Co2Pt2PdNi (space group C2/m, monoclinic), (001)-plane biaxial strain: -1% | BLYP | net magnetic moment: 0.92 μB/atom